formula & space group & case & theory & result \\
\hline
K2SI3Br3 & Fmm2 & biaxially strained by +1.6% in the (001) plane & M06-2X & calculated Eg 3.54 eV \\
2H-VTe2 & P63/mmc & - & r2SCAN+rVV10 & net magnetic moment μ 0.33 Bohr magnetons per atom \\
HgLiKAs & R3m & - & DFT (LDA) & near-Fermi-level density of states (DOS, window half-width ≈ 0.2 eV) 0.610 states/eV per atom; average band velocity magnitude at EF 3.039 10⁵ m/s \\
RuTi2 & P-3m1 & - & revTPSS & near-Fermi-level density of states (DOS, window half-width ≈ 0.2 eV) 0.878 states/eV per atom; spin polarization near the Fermi level 0.82 %; largest local spin magnetic moment μ_spin 0.948 Bohr magnetons \\
Al7LiSr2 & P-4m2 & - & MACE-MPA-0 (machine-learned potential) & cell volume per atom 22.2 Å³/atom \\
ZnCdBeSe3 & Imm2 & - & DFT-PBEsol & calculated Eg 1.36 eV \\
HfWTi2Si4 & Pmm2 & - & DFT-r2SCAN & compression modulus 155 GPa \\
SnZnMg & P6_3/mmc & - & HSEsol & near-Fermi-level density of states (DOS, window half-width ≈ 0.2 eV) 0.364 states/eV per atom \\